DFT results

Crystal	System	Method	Remark	Energy change on adsorption of the intact molecule (negative if bound) [eV]
methylated amorphous SiO2 (a model of SiOCH), with 2.8 Si-CH3 and 1.4 OH per nm²	tris(dimethylamino)silane adsorbed, 1.45 nm² cell	optB88-vdW//r²SCAN+rVV10	not checked against measurements; one patch of a glass that a learned potential made; the slab may have a lower form	-1.06
bare Ru(0001)	tetrakis(ethylmethylamido)hafnium adsorbed on a full inhibitor layer of acetic acid (bound by AcOH → C2H3O2* + ½ H2; 7.6 per nm²), 1.57 nm² cell	rev-vdW-DF2//r²SCAN+rVV10	not checked against measurements; the inhibitors move aside, over an unknown barrier	-0.58
amorphous HfO2 with 6.7 OH per nm²	tetrakis(ethylmethylamido)hafnium adsorbed on a full inhibitor layer of trimethoxy(propyl)silane (bound by Si(nPr)(OMe)3 + H* → SiC5H13O2* + CH4O; 2.5 per nm²), less one molecule per cell,, 1.19 nm² cell	r²SCAN+rVV10	not checked against measurements; crowded by its periodic images; one patch of a glass that a learned potential made	-0.99
bare Cu(111) surface	tetrakis(tert-butoxo)hafnium adsorbed on a full inhibitor layer of butanethiol (bound by BuSH → C4H9S* + ½ H2; 6.1 per nm²), less one molecule per cell,, 1.48 nm² cell	rev-vdW-DF2//r²SCAN+rVV10	not checked against measurements	-0.74
bare Mo(110) surface	bis(ethylcyclopentadienyl)ruthenium adsorbed on a full inhibitor layer of pyridine (bound by pyridine → C5H4N* + ½ H2; 4.6 per nm²), 1.54 nm² cell	optB88-vdW//r²SCAN+rVV10	not checked against measurements	-0.93
bare W(110) surface	bis(ethylbenzene)molybdenum adsorbed on a full inhibitor layer of butanethiol (bound by BuSH → C4H9* + S* + ½ H2; 2.7 per nm²), less one molecule per cell,, 1.48 nm² cell	r²SCAN+rVV10	not checked against measurements; a structure isn't fully relaxed	-1.23
amorphous Si3N4 with 4.3 NH2 and 4.3 NH per nm²	HfCl4 adsorbed on a full inhibitor layer of butanoic acid (bound by nPrCOOH + NH2* → C4H7O2* + NH3; 4.3 per nm²), less one molecule per cell,, 1.16 nm² cell	rev-vdW-DF2//r²SCAN+rVV10	not checked against measurements; one patch of a glass that a learned potential made; the slab has a lower form	-1.22
clean C54-TiSi₂(001)	dicarbonyl(methylcyclopentadienyl)(nitrosyl)molybdenum adsorbed, 1.57 nm² cell	optB88-vdW//r²SCAN+rVV10	not checked against measurements; the adsorbed molecule has a nearly broken bond; the slab has a lower form	-4.21
hydroxylated m-ZrO₂(1̄11) with 4.5 bridging OH/nm²	H2 adsorbed on a full inhibitor layer of bis(dimethylamino)dimethylsilane (bound by SiMe2(NMe2)2 + H* → SiC4H12N* + C2H7N; 2.3 per nm²), 1.33 nm² cell	optB88-vdW//r²SCAN+rVV10	r2SCAN+rVV10 missed its lab check on layers' densities and losses	-0.12
amorphous Al2O3 with 7.2 OH per nm²	MoO2Cl2 adsorbed on a full inhibitor layer of CF3COOH (bound by CF3COOH + OH* → C2O2F3* + H2O; 3.6 per nm²), less one molecule per cell,, 1.11 nm² cell	rev-vdW-DF2//r²SCAN+rVV10	not checked against measurements; one patch of a glass that a learned potential made; the slab has a lower form	-0.92
NH₂/NH₃-terminated AlN(0001), with NH₂ on 3/4 and NH₃ on 1/4 of the topmost Al atoms	pyridine adsorbed, 1.00 nm² cell	r²SCAN+rVV10	not checked against measurements; the polar slab has an unscreened field	-0.53
bare TiN(100)	tricarbonyl(cycloheptatriene)molybdenum adsorbed on a full inhibitor layer of butylphosphonic acid (bound by BuPO3H2 → PC4H10O3* + ½ H2; 5.6 per nm²), 1.78 nm² cell	r²SCAN+rVV10	not checked against measurements	-0.43
a-Ta₂O₅ (4.7 OH/nm²)	bis(acetylacetonato)dioxomolybdenum adsorbed, 1.27 nm² cell	optB88-vdW//r²SCAN+rVV10	not checked against measurements; one patch of a glass that a learned potential made; the slab has a lower form	-2.09